First-principles data

GaAlTe$_3$ in #9 | HSE06+SOC | intrinsic Seebeck coefficient at 600 K with DOS scattering -594 μV K⁻¹ | intrinsic Seebeck coefficient at 900 K with DOS scattering -481 μV K⁻¹
HfAu$_2$ in #139 | r2SCAN | highest lattice vibrational frequency 163 cm^-1 | phonon band centre 101 cm^-1 | Debye temperature from the first moment of the phonon density of states 193 K | largest gap in the phonon spectrum 0 cm^-1 | zero-point vibrational energy 18.7 meV/atom | isochoric specific heat capacity (298 K) 0.128 J/(g K)
K4CoO4 in P42/nmc, at 300 K | r2SCAN+U | frequency at 50% cumulative lattice thermal conductivity 42 cm^-1 | frequency at 90% cumulative lattice thermal conductivity 136 cm^-1
CaTi$_2$O$_5$ in #55, holes | r2SCAN+SOC | Seebeck coefficient S at T = 300 K and doping concentration 1e+18 cm⁻³ 760 μV K⁻¹ | Seebeck coefficient S at T = 300 K and doping concentration 1e+19 cm⁻³ 562 μV K⁻¹ | Seebeck coefficient S at T = 300 K and doping concentration 1e+20 cm⁻³ 366 μV K⁻¹ | Seebeck coefficient S at T = 300 K and doping concentration 1e+21 cm⁻³ 180 μV K⁻¹
In$_4$SiS$_4$ in #9, negative charge carriers (e⁻) | r2SCAN+SOC (remark: The undoped crystal's own electrons and holes change the coefficient by 10 μV/K or more up to 10¹⁸ per cm³ at 900 K, and the second set's often at heavier doping and lower temperature too. Those values hang on the gap, and on giving electrons and holes the same relaxation time. r2SCAN usually makes a gap too narrow. HSE06 gives these bands a gap of 1.18 eV) | maximum PF/τ at 300 K 12 ×10¹⁰ W/(m K² s) | maximum PF/τ at 600 K 24 ×10¹⁰ W/(m K² s) | maximum PF/τ at 900 K 29 ×10¹⁰ W/(m K² s)
Cd$_4$BeS$_5$ in #82, negative charge carriers (e⁻) | r2SCAN+SOC | Seebeck coefficient S at T = 600 K and doping concentration 1e+18 cm⁻³ -377 μV K⁻¹ | Seebeck coefficient S at T = 600 K and doping concentration 1e+19 cm⁻³ -191 μV K⁻¹ | Seebeck coefficient S at T = 600 K and doping concentration 1e+20 cm⁻³ -62 μV K⁻¹
BaMg5Si3 in Cmcm, at 300 K | r2SCAN | frequency at 50% cumulative lattice thermal conductivity 59 cm^-1 | frequency at 90% cumulative lattice thermal conductivity 221 cm^-1
BaHo$_2$O$_4$ in #62 | r2SCAN | rms displacement of Ba along the a axis at 298 K 0.075 Å | u$_{rms}$(Ba) along b at 298 K 0.075 Å | u$_{rms}$,∥c(Ba, 298 K) 0.083 Å | rms displacement of Ho along the a axis at 298 K 0.067 Å | u$_{rms}$(Ho) along b at 298 K 0.061 Å | u$_{rms}$,∥c(Ho, 298 K) 0.065 Å
barytocalcite BaCa(CO$_3$)$_2$ | r2SCAN | mean on-site force constant Φ$_{ii}$ of Ba 92 N/m | mean on-site force constant Φ$_{ii}$ of Ca 139 N/m | mean on-site force constant Φ$_{ii}$ of C 892 N/m | mean on-site force constant Φ$_{ii}$ of O 381 N/m
SrCr(PO$_4$)$_2$ in #12 | r2SCAN+U | d$_{NN}$(P–O) 1.51 Å | d$_{NN}$(Cr–O) 1.83 Å | d$_{NN}$(Sr–O) 2.58 Å
huntite-type TmAl$_3$(BO$_3$)$_4$, at 600 K | r2SCAN | 100 × F$_{cubic}$/F$_{harmonic}$ at classical thermal displacements 16 | Γ$_{4ph}$ as a percentage of Γ$_{total}$ for heat-carrying phonons 11 | coherence contribution to lattice thermal conductivity in percent 22
SrMnSeO6 in P312, at 300 K | r2SCAN+U | phonon frequency below which 50% of the heat is carried for a grain size of 100 nm 103 cm^-1 | phonon frequency below which 90% of the heat is carried for a grain size of 100 nm 353 cm^-1
double perovskite Ba$_2$ScNbO$_6$ | r2SCAN | V/N 14 Å3/atom
HfNBr in Pmmn, electrons | r2SCAN+SOC | Seebeck coefficient S at T = 900 K and doping concentration 1e+18 cm⁻³ -591 μV K⁻¹ | Seebeck coefficient S at T = 900 K and doping concentration 1e+19 cm⁻³ -393 μV K⁻¹ | Seebeck coefficient S at T = 900 K and doping concentration 1e+20 cm⁻³ -196 μV K⁻¹ | Seebeck coefficient S at T = 900 K and doping concentration 1e+21 cm⁻³ -40 μV K⁻¹
Sm$_2$SiO$_4$Se in #57 | r2SCAN | vibrational free energy at 50 K 68 meV/atom | vibrational free energy at 100 K 65 meV/atom | vibrational free energy at 200 K 54 meV/atom | vibrational free energy at 298 K 34 meV/atom | vibrational free energy at 600 K -61 meV/atom | vibrational free energy at 1000 K -241 meV/atom
Ti2SnO6 in P-31m, electrons | HSE06+SOC | Seebeck coefficient S at T = 900 K and doping concentration 1e+18 cm⁻³ -678 μV K⁻¹ | Seebeck coefficient S at T = 900 K and doping concentration 1e+19 cm⁻³ -480 μV K⁻¹ | Seebeck coefficient S at T = 900 K and doping concentration 1e+20 cm⁻³ -286 μV K⁻¹ | Seebeck coefficient S at T = 900 K and doping concentration 1e+21 cm⁻³ -122 μV K⁻¹